DFT results

nonpolar o-phase (Pbcn) ZrO₂ (001) film with 8 layers of metal ions and vacuum on both sides, 5.0 x 5.6 x 5.2 Å reference cell for hkl, uncovered surfaces by r2SCAN+rVV10 (remark: not checked against measurements) => E_rel of the parent crystal (reference: bulk monoclinic P21/c) 142.5 meV per cation
a free-standing (111) film of 8 cation layers cut from cubic (Fm-3m) HfO2, bare, held to its symmetry by LDA on r2SCAN+rVV10 geometries (remark: not checked against measurements) => E_rel of the parent crystal (reference: bulk monoclinic P21/c) 166.0 meV per cation
freestanding Hf₀.₅Zr₀.₅O₂ membrane with (001) faces and 8 cation layers, derived from the polar oIII polymorph (Pca2_1), clean slab, c as the polar axis, Hf layers alternating with Zr layers, sides named by the initial, as-cut polarization by LDA on r2SCAN+rVV10 geometries (remark: not checked against measurements) => E_rel of the parent crystal (reference: bulk monoclinic P21/c) 43.9 meV per cation